Simulation summary

Q: What does DFT (r2SCAN) give for CdZn3S4 in P-43m?
A: The lattice thermal conductivity along a at 300 K by the Boltzmann equation in r2SCAN is 14.98 W/(m K), the lattice thermal conductivity along b at 300 K by the Boltzmann equation in r2SCAN is 14.98 W/(m K), the lattice thermal conductivity along c at 300 K by the Boltzmann equation in r2SCAN is 14.98 W/(m K), the free path beyond which half of the heat is carried at 300 K by the Boltzmann equation in r2SCAN is 234.7 nm, the mean lattice thermal conductivity with one isotope of each element at 300 K by the Boltzmann equation in r2SCAN is 15.75 W/(m K) and the share of the heat-carrying phonons' scattering that is by four-phonon collisions at 300 K by the Boltzmann equation in r2SCAN is 18.6 %.

Q: What does DFT (r2SCAN) give for α-Zn2V2O7 in C2/c?
A: The lattice thermal conductivity along a at 300 K by the Boltzmann equation in r2SCAN is 2.37 W/(m K), the lattice thermal conductivity along b at 300 K by the Boltzmann equation in r2SCAN is 2.06 W/(m K), the lattice thermal conductivity along c at 300 K by the Boltzmann equation in r2SCAN is 2.70 W/(m K), the free path beyond which half of the heat is carried at 300 K by the Boltzmann equation in r2SCAN is 22.8 nm, the mean lattice thermal conductivity with one isotope of each element at 300 K by the Boltzmann equation in r2SCAN is 2.40 W/(m K) and the share of the heat-carrying phonons' scattering that is by four-phonon collisions at 300 K by the Boltzmann equation in r2SCAN is 24.5 %.

Q: What does DFT (r2SCAN) give for SmAgSe2 in P-421m?
A: The lattice thermal conductivity along a at 300 K by the Boltzmann equation in r2SCAN is 1.17 W/(m K), the lattice thermal conductivity along b at 300 K by the Boltzmann equation in r2SCAN is 1.17 W/(m K), the lattice thermal conductivity along c at 300 K by the Boltzmann equation in r2SCAN is 1.24 W/(m K), the free path beyond which half of the heat is carried at 300 K by the Boltzmann equation in r2SCAN is 27.4 nm, the mean lattice thermal conductivity with one isotope of each element at 300 K by the Boltzmann equation in r2SCAN is 1.20 W/(m K) and the share of the heat-carrying phonons' scattering that is by four-phonon collisions in r2SCAN at 300 K is 15.8 %.

Q: What does DFT (r2SCAN) give for Zn2SnSiAs4 in I-4?
A: The lattice thermal conductivity along a at 300 K by the Boltzmann equation in r2SCAN is 15.14 W/(m K), the lattice thermal conductivity along b at 300 K by the Boltzmann equation in r2SCAN is 15.14 W/(m K), the lattice thermal conductivity along c at 300 K by the Boltzmann equation in r2SCAN is 14.70 W/(m K), the free path beyond which half of the heat is carried at 300 K by the Boltzmann equation in r2SCAN is 217.6 nm, the mean lattice thermal conductivity with one isotope of each element at 300 K by the Boltzmann equation in r2SCAN is 15.49 W/(m K) and the share of the heat-carrying phonons' scattering that is by four-phonon collisions at 300 K by the Boltzmann equation in r2SCAN is 8.7 %.

Q: What does DFT (r2SCAN) give for ordered Mg0.5Hg0.5S in P-4m2?
A: The lattice thermal conductivity along a at 300 K by the Boltzmann equation in r2SCAN is 3.03 W/(m K), the lattice thermal conductivity along b at 300 K by the Boltzmann equation in r2SCAN is 3.03 W/(m K), the lattice thermal conductivity along c at 300 K by the Boltzmann equation in r2SCAN is 1.35 W/(m K), the free path beyond which half of the heat is carried at 300 K by the Boltzmann equation in r2SCAN is 9.8 nm, the mean lattice thermal conductivity with one isotope of each element at 300 K by the Boltzmann equation in r2SCAN is 2.51 W/(m K) and the share of the heat-carrying phonons' scattering that is by four-phonon collisions at 300 K by the Boltzmann equation in r2SCAN is 31.0 %.

Q: What does DFT (r2SCAN) give for ordered Sr0.75Ca0.25O in Imm2?
A: The lattice thermal conductivity along a at 300 K by the Boltzmann equation in r2SCAN is 10.59 W/(m K), the lattice thermal conductivity along b at 300 K by the Boltzmann equation in r2SCAN is 18.36 W/(m K), the lattice thermal conductivity along c at 300 K by the Boltzmann equation in r2SCAN is 9.95 W/(m K), the free path beyond which half of the heat is carried at 300 K by the Boltzmann equation in r2SCAN is 85.0 nm, the mean lattice thermal conductivity with one isotope of each element at 300 K by the Boltzmann equation in r2SCAN is 13.02 W/(m K) and the share of the heat-carrying phonons' scattering that is by four-phonon collisions in r2SCAN at 300 K is 6.07 %.

Task: estimate the r2SCAN+rVV10 result for rhombohedral Al4C3.
Answer: lattice thermal conductivity along a at 300 K by the Boltzmann equation in r2SCAN 29.52 W/(m K), lattice thermal conductivity along b at 300 K by the Boltzmann equation in r2SCAN 29.52 W/(m K), lattice thermal conductivity along c at 300 K by the Boltzmann equation in r2SCAN 28.82 W/(m K), free path beyond which half of the heat is carried at 300 K by the Boltzmann equation in r2SCAN 56.3 nm, mean lattice thermal conductivity with one isotope of each element at 300 K by the Boltzmann equation in r2SCAN 29.34 W/(m K) and share of the heat-carrying phonons' scattering that is by four-phonon collisions at 300 K by the Boltzmann equation in r2SCAN 3.9 %

Q: What does DFT (r2SCAN) give for tetragonal LaVO4 in I41/amd?
A: The lattice thermal conductivity along a at 300 K by the Boltzmann equation in r2SCAN is 7.13 W/(m K), the lattice thermal conductivity along b at 300 K by the Boltzmann equation in r2SCAN is 7.13 W/(m K), the lattice thermal conductivity along c at 300 K by the Boltzmann equation in r2SCAN is 9.96 W/(m K), the free path beyond which half of the heat is carried at 300 K by the Boltzmann equation in r2SCAN is 36.6 nm, the mean lattice thermal conductivity with one isotope of each element at 300 K by the Boltzmann equation in r2SCAN is 8.08 W/(m K) and the share of the heat-carrying phonons' scattering that is by four-phonon collisions at 300 K by the Boltzmann equation in r2SCAN is 7.8 %.

Task: estimate the DFT (r2SCAN) result for Ga4GeSb2Te in I-42m.
Answer: lattice thermal conductivity along a at 300 K by the Boltzmann equation in r2SCAN 13.40 W/(m K), lattice thermal conductivity along b at 300 K by the Boltzmann equation in r2SCAN 13.40 W/(m K), lattice thermal conductivity along c at 300 K by the Boltzmann equation in r2SCAN 12.40 W/(m K), free path beyond which half of the heat is carried at 300 K by the Boltzmann equation in r2SCAN 126.4 nm, mean lattice thermal conductivity with one isotope of each element at 300 K by the Boltzmann equation in r2SCAN 13.36 W/(m K) and share of the heat-carrying phonons' scattering that is by four-phonon collisions at 300 K by the Boltzmann equation in r2SCAN 10.4 %

Q: What does DFT (r2SCAN) give for Mg3ZnO4 in Cm?
A: The lattice thermal conductivity along a at 300 K by the Boltzmann equation in r2SCAN is 31.83 W/(m K), the lattice thermal conductivity along b at 300 K by the Boltzmann equation in r2SCAN is 41.40 W/(m K), the lattice thermal conductivity along c at 300 K by the Boltzmann equation in r2SCAN is 30.68 W/(m K), the free path beyond which half of the heat is carried at 300 K by the Boltzmann equation in r2SCAN is 66.9 nm, the mean lattice thermal conductivity with one isotope of each element at 300 K by the Boltzmann equation in r2SCAN is 37.07 W/(m K) and the share of the heat-carrying phonons' scattering that is by four-phonon collisions at 300 K by the Boltzmann equation in r2SCAN is 5.0 %.

Task: estimate the DFT (r2SCAN) result for ilmenite-type MgSnO3.
Answer: lattice thermal conductivity along a at 300 K by the Boltzmann equation in r2SCAN 14.07 W/(m K), lattice thermal conductivity along b at 300 K by the Boltzmann equation in r2SCAN 14.07 W/(m K), lattice thermal conductivity along c at 300 K by the Boltzmann equation in r2SCAN 13.11 W/(m K), free path beyond which half of the heat is carried at 300 K by the Boltzmann equation in r2SCAN 93.8 nm, mean lattice thermal conductivity with one isotope of each element at 300 K by the Boltzmann equation in r2SCAN 14.08 W/(m K) and share of the heat-carrying phonons' scattering that is by four-phonon collisions at 300 K by the Boltzmann equation in r2SCAN 3.0 %
Experimentally, MgSnO3 (phase not stated) has a thermal conductivity of 0.0808 W/(cm K) (321.7 K, bulk density 5.18 g/cm3, water absorption 0.26%).

Q: What does DFT (r2SCAN) give for Ca2AlCrO5 in Ima2 (remark: without scattering by spins)?
A: The lattice thermal conductivity along a at 300 K by the Boltzmann equation in r2SCAN is 4.57 W/(m K), the lattice thermal conductivity along b at 300 K by the Boltzmann equation in r2SCAN is 5.42 W/(m K), the lattice thermal conductivity along c at 300 K by the Boltzmann equation in r2SCAN is 5.45 W/(m K), the mean lattice thermal conductivity with one isotope of each element at 300 K by the Boltzmann equation in r2SCAN is 5.17 W/(m K) and the lattice thermal conductivity in r2SCAN at 300 K in the best direction is 5.45 W/(m K).